Compound  Symmetry  Method  Remark  Result
Na2Nb2Se3S  P3m1  PBEsol  -  reciprocal of the direction-averaged inverse hole effective mass 0.709 m0; polycrystalline shear modulus in the Voigt-Reuss-Hill approximation 44.99 GPa; Young's modulus (Voigt–Reuss–Hill average) 111.4 GPa; stiffness matrix element C11 146.4 GPa; stiffness matrix element C12 42.45 GPa
Bi5SbS2Te7  Cm, no. 8  rVV10  -  reciprocal of the direction-averaged inverse hole effective mass 0.262 m0
ordered In0.2Al0.8Sb  Imm2, no. 44  LDA  -  reciprocal of the direction-averaged inverse hole effective mass 0.171 m0
SnGeSSe  P21/m  LDA  -  reciprocal of the direction-averaged inverse hole effective mass 0.190 m0; polycrystalline shear modulus in the Voigt-Reuss-Hill approximation 23.33 GPa; Young's modulus (Voigt–Reuss–Hill average) 58.50 GPa; Poisson's ratio (Voigt–Reuss–Hill average) 0.254
ordered Ba0.5Sr0.5Ca2P2  C2/m, no. 12  LMBJ  doubtful  reciprocal of the direction-averaged inverse hole effective mass 1.273 m0
CrTe2I  C2/m, no. 12  r2SCAN+D3(BJ)  -  reciprocal of the direction-averaged inverse hole effective mass 0.324 m0; largest local magnetic moment (spin contribution) 3.290 Bohr magnetons
MnMg2Cl6  C2/m, no. 12  rVV10  doubtful  reciprocal of the direction-averaged inverse hole effective mass 1.553 m0
ordered In0.5GaAl0.5O3  R-3, no. 148  PBEsol  -  reciprocal of the direction-averaged inverse hole effective mass 1.883 m0; polycrystalline shear modulus in the Voigt-Reuss-Hill approximation 92.21 GPa; Young's modulus (Voigt–Reuss–Hill average) 235.7 GPa; stiffness matrix element C11 376.4 GPa; stiffness matrix element C12 149.8 GPa